First-principles data

tetragonal SrAuZn₂Ga [I4mm, no. 107] was studied in r²SCAN, where its ρλ along the c-axis equals 15.86 10⁻¹⁶ Ω m².

Within PBEsol+DMFT, monoclinic NiWSe₄ [P2/c, no. 13] is found to have a largest local d moment surviving at long times in the paramagnet of 0.129 μB, a highest instantaneous on-site magnetic moment of the d electrons of 0.960 μB and a m*/m_band of 1.125.